Calculated properties

| Compound | Symmetry | Case | Theory | Softest optical mode frequency at q = 0 (negative if unstable) [1/cm] |
|---|---|---|---|---|
| P | Cmce, No. 64 | +1% biaxial strain in the (010) plane | PBE+D3(BJ) | 93.05 |
| B2 MgAu | Pm$\bar{3}$m, No. 221 | +3% biaxial strain in the (111) plane, other dimensions held | PET-OMat-S (machine-learned potential) | 151.0 |
| Cs2PdI6 | Fm-3m | -1% uniaxial strain along [110] | MACE-MPA-0 (machine-learned potential) | 23.18 |
| Pb2HfZrO6 | P4/mmm | - | SevenNet-l3i5 (machine-learned potential) | -124.5 |
| LaSc$_{2}$LuO$_{6}$ | R3, No. 146 | on the lattice of LaSc2BiO6 | MACE-MPA-0+D3(BJ) (machine-learned potential) | 99.42 |
| HfSc$_{3}$ | P$\bar{6}$m2, No. 187 | - | DFT (LDA) | 74.79 |
| GeSi$_{11}$C$_{2}$ | R3m, No. 160 | - | PET-OMat-S (machine-learned potential) | 57.48 |
| IrCo$_{2}$NiSi$_{8}$ | C2/m, No. 12 | - | GFN1-xTB (tight binding) | 29.07 |
| Sn2Si4CGe5 | Cm | - | GFN1-xTB (tight binding) | -36.55 |
| Hf$_{3}$NbC$_{4}$ | Pm$\bar{3}$m, No. 221 | - | DFT-PBE | 155.1 |
| Ta$_{4}$WMoC$_{6}$ | P3m1, No. 156 | - | PET-OMAD-S (machine-learned potential) | -55.86 |
| Fe$_{7}$Sn$_{4}$ | P$\bar{6}$m2, No. 187 | - | PET-OMat-S (machine-learned potential) | -91.41 |